Computed values

| compound | functional | remark | result |
|---|---|---|---|
| crystalline Os3Re/a-ZrO2, interfacial oxygen 4.5 nm⁻² | r2SCAN meta-GGA | a learned potential made the glass | work function of the separated electrode 5.812 eV; work per unit area to separate the interface without relaxation 1.757 J/m2 |
| Nb3Ru/a-ZrO2 | r2SCAN meta-GGA | a learned potential made the glass | work function of the separated electrode 3.945 eV; work per unit area to separate the interface without relaxation 3.263 J/m2 |
| largely disordered Ni3Zr/a-HfO2, interfacial oxygen 2 nm⁻² | r2SCAN meta-GGA | a learned potential made the glass | work function of the separated electrode 3.879 eV; work per unit area to separate the interface without relaxation 3.406 J/m2 |
| crystalline Be/a-Al2O3, interfacial oxygen 4.5 nm⁻² | r2SCAN meta-GGA | a learned potential made the glass | work function of the separated electrode 3.812 eV; work per unit area to separate the interface without relaxation 2.561 J/m2 |
| Ti3Tc/a-ZrO2 | r2SCAN meta-GGA | a learned potential made the glass | work function of the separated electrode 3.643 eV; work per unit area to separate the interface without relaxation 4.208 J/m2 |
| crystalline Ru on amorphous HfSiO4 with 7 O/nm² between them | r2SCAN meta-GGA | a learned potential made the glass | work function of the separated electrode 6.000 eV; work per unit area to separate the interface without relaxation 0.790 J/m2 |
| crystalline Ir3Ru/a-ZrO2, interfacial oxygen 7 nm⁻² | r2SCAN meta-GGA | a learned potential made the glass | work function of the separated electrode 6.352 eV; work per unit area to separate the interface without relaxation 1.425 J/m2 |
| TiZn/a-ZrO2 | r2SCAN meta-GGA | a learned potential made the glass | work function of the separated electrode 3.626 eV; work per unit area to separate the interface without relaxation 3.010 J/m2 |
| Ni3Hf/a-ZrO2 | r2SCAN meta-GGA | a learned potential made the glass | work function of the separated electrode 3.966 eV; work per unit area to separate the interface without relaxation 2.935 J/m2 |
| crystalline W3ZrN4/a-HfO2, interfacial oxygen 4.5 nm⁻² | r2SCAN meta-GGA | a learned potential made the glass | work function of the separated electrode 5.537 eV |
| largely disordered Sr/a-HfO2, interfacial oxygen 2 nm⁻² | r2SCAN meta-GGA | a learned potential made the glass | work function of the separated electrode 2.877 eV; work per unit area to separate the interface without relaxation 3.194 J/m2 |
| crystalline PtW/a-ZrO2, interfacial oxygen 7 nm⁻² | r2SCAN meta-GGA | a learned potential made the glass | work function of the separated electrode 6.184 eV; work per unit area to separate the interface without relaxation 2.615 J/m2 |
| largely disordered HfPt/a-HfO2, interfacial oxygen 7 nm⁻² | r2SCAN meta-GGA | a learned potential made the glass | work function of the separated electrode 4.657 eV |
| SrW/a-ZrO2 | r2SCAN meta-GGA | a learned potential made the glass | work function of the separated electrode 2.778 eV; work per unit area to separate the interface without relaxation 3.003 J/m2 |
| Ca3Co/a-HfSiO4 | r2SCAN meta-GGA | a learned potential made the glass | work function of the separated electrode 2.703 eV |
| crystalline Re3Ta/a-Al2O3, interfacial oxygen 4.5 nm⁻² | r2SCAN meta-GGA | a learned potential made the glass | work function of the separated electrode 5.099 eV; work per unit area to separate the interface without relaxation 2.144 J/m2 |
| largely disordered PbW/a-ZrO2, interfacial oxygen 4.5 nm⁻² | r2SCAN meta-GGA | a learned potential made the glass | work function of the separated electrode 4.436 eV |
| largely disordered Cd3Ni/a-HfO2, interfacial oxygen 7 nm⁻² | r2SCAN meta-GGA | a learned potential made the glass | work function of the separated electrode 4.844 eV |
| crystalline Hf3ScC4/a-HfSiO4, interfacial oxygen 4.5 nm⁻² | r2SCAN meta-GGA | a learned potential made the glass | work function of the separated electrode 4.272 eV |
| largely disordered Zn3La/a-ZrO2 | r2SCAN meta-GGA | a learned potential made the glass | work function of the separated electrode 2.628 eV; work per unit area to separate the interface without relaxation 2.892 J/m2 |
| crystalline WZrN2 on amorphous Al2O3 with 2 O/nm² between them | r2SCAN meta-GGA | a learned potential made the glass | work function of the separated electrode 5.110 eV; work per unit area to separate the interface without relaxation 2.171 J/m2 |
| largely disordered IrSr on amorphous HfO2 | r2SCAN meta-GGA | a learned potential made the glass | work function of the separated electrode 2.688 eV; work per unit area to separate the interface without relaxation 3.186 J/m2 |
| crystalline Os/a-Al2O3, interfacial oxygen 4.5 nm⁻² | r2SCAN meta-GGA | a learned potential made the glass | work function of the separated electrode 5.859 eV; work per unit area to separate the interface without relaxation 1.537 J/m2 |
| crystalline Ta/a-ZrO2, interfacial oxygen 2 nm⁻² | r2SCAN meta-GGA | a learned potential made the glass | work function of the separated electrode 4.771 eV; work per unit area to separate the interface without relaxation 3.715 J/m2 |